Task: estimate the r2SCAN result for TiNb3C2 in P3m1.
Answer: crystallographic density D$_{x}$ 7.008 g cm⁻³, ⟨d$_{NN}$⟩ 2.178 Å, a-axis lattice constant 3.113 Å, c 9.901 Å and mean bond length between the Nb site and its 3 nearest neighbours 2.190 Å

Task: estimate the PBEsol result for Hf4ZnGaO2 in P-6m2.
Answer: crystallographic density D$_{x}$ 12.08 g cm⁻³, ⟨d$_{NN}$⟩ 2.389 Å, a-axis lattice constant 3.187 Å, c 13.76 Å and mean bond length between the O site and its 6 nearest neighbours 2.244 Å

Q: What does PBEsol give for hexagonal close-packed Sn?
A: The crystallographic density D$_{x}$ is 7.536 g cm⁻³, the ⟨d$_{NN}$⟩ is 3.311 Å, the a-axis lattice constant is 3.354 Å, the c is 5.371 Å and the mean bond length between the Sn site and its 12 nearest neighbours is 3.332 Å.
Measurements on Sn (β, white, I41/amd) find a density of 7298 kg/m³ (298 K).

Task: estimate the r2SCAN result for Cu$_{2}$GaBS$_{4}$ in I$\bar{4}$, tetragonal.
Answer: crystallographic density D$_{x}$ 4.289 g cm⁻³, ⟨d$_{NN}$⟩ 2.076 Å, a-axis lattice constant 5.138 Å, c 9.851 Å and mean bond length between the Ga site and its 4 nearest neighbours 2.286 Å

Task: estimate the r2SCAN result for CsLiTeBr$_{6}$ in P312, trigonal.
Answer: crystallographic density D$_{x}$ 3.491 g cm⁻³, ⟨d$_{NN}$⟩ 2.830 Å, a-axis lattice constant 7.041 Å, c 8.274 Å and mean nearest-neighbour (NN) distance of bromine for a coordination number of 2 2.736 Å

Q: What does r2SCAN give for K$_{2}$NaLiTeSe in I2$_{1}$2$_{1}$2$_{1}$, orthorhombic?
A: The crystallographic density D$_{x}$ is 2.914 g cm⁻³, the ⟨d$_{NN}$⟩ is 3.051 Å, the a-axis lattice constant is 6.785 Å, the b lattice parameter is 6.846 Å, the c is 15.44 Å and the mean nearest-neighbour (NN) distance of tellurium for a coordination number of 4 is 2.998 Å.

Task: estimate the r2SCAN result for HfNbIr4Zn2 in P4/mmm.
Answer: crystallographic density D$_{x}$ 16.02 g cm⁻³, ⟨d$_{NN}$⟩ 2.702 Å, a-axis lattice constant 4.166 Å, c 6.994 Å and mean bond length between the Nb site and its 8 nearest neighbours 2.685 Å

Task: estimate the r2SCAN result for LaBiO$_{2}$S in I4mm, tetragonal.
Answer: crystallographic density D$_{x}$ 7.297 g cm⁻³, ⟨d$_{NN}$⟩ 2.455 Å, a-axis lattice constant 3.902 Å, c 12.31 Å and mean bond length between the S site and its 22 nearest neighbours 3.634 Å

Q: What does r2SCAN give for Ti$_{2}$VRh$_{9}$ in P$\bar{3}$m1, trigonal?
A: The crystallographic density D$_{x}$ is 10.79 g cm⁻³, the ⟨d$_{NN}$⟩ is 2.672 Å, the a-axis lattice constant is 5.380 Å, the c is 6.589 Å, the mean nearest-neighbour (NN) distance of titanium for a coordination number of 12 is 2.696 Å and the mean nearest-neighbour (NN) distance of vanadium for a coordination number of 12 is 2.678 Å.

Task: estimate the r2SCAN result for ZnGeTeO6 in P312.
Answer: crystallographic density D$_{x}$ 6.189 g cm⁻³, ⟨d$_{NN}$⟩ 1.929 Å, a-axis lattice constant 4.981 Å, c 4.516 Å and mean bond length between the Zn site and its 6 nearest neighbours 2.157 Å

Q: What does r2SCAN give for Sc$_{3}$RuGa$_{2}$Al$_{3}$ in P$\bar{6}$2m, hexagonal?
A: The crystallographic density D$_{x}$ is 4.789 g cm⁻³, the ⟨d$_{NN}$⟩ is 2.658 Å, the a-axis lattice constant is 6.634 Å, the c is 4.151 Å and the mean bond length between the Ru site and its 9 nearest neighbours is 2.657 Å.

Q: What does HSE06 give for LuInSe$_{2}$ in R3m, rhombohedral?
A: The crystallographic density D$_{x}$ is 6.656 g cm⁻³, the ⟨d$_{NN}$⟩ is 2.935 Å, the a-axis lattice constant is 4.051 Å, the c is 23.58 Å and the mean bond length between the Lu site and its 6 nearest neighbours is 2.825 Å.

Task: estimate the HSE06 result for Ba2AsTaO6 in Fm-3m.
Answer: crystallographic density D$_{x}$ 7.347 g cm⁻³, ⟨d$_{NN}$⟩ 2.192 Å, a-axis lattice constant 8.274 Å and mean bond length between the As site and its 6 nearest neighbours 2.149 Å

Task: estimate the HSE06 result for InAl$_{4}$SbAs$_{4}$ in Imm2, orthorhombic.
Answer: crystallographic density D$_{x}$ 4.247 g cm⁻³, ⟨d$_{NN}$⟩ 2.511 Å, a-axis lattice constant 4.144 Å, b lattice parameter 4.144 Å, c 29.34 Å and mean bond length between the Sb site and its 4 nearest neighbours 2.624 Å

Task: estimate the r2SCAN result for Zr$_{2}$AgAl in Pmmm, orthorhombic.
Answer: crystallographic density D$_{x}$ 6.763 g cm⁻³, ⟨d$_{NN}$⟩ 2.893 Å, a-axis lattice constant 3.179 Å, b lattice parameter 4.210 Å, c 5.820 Å and mean bond length between the Ag site and its 12 nearest neighbours 3.029 Å

Q: What does r2SCAN give for InGa4Sb5 in Imm2?
A: The crystallographic density D$_{x}$ is 5.543 g cm⁻³, the ⟨d$_{NN}$⟩ is 2.671 Å, the a-axis lattice constant is 4.396 Å, the b lattice parameter is 21.99 Å, the c is 6.214 Å and the mean bond length between the Ga site and its 4 nearest neighbours is 2.665 Å.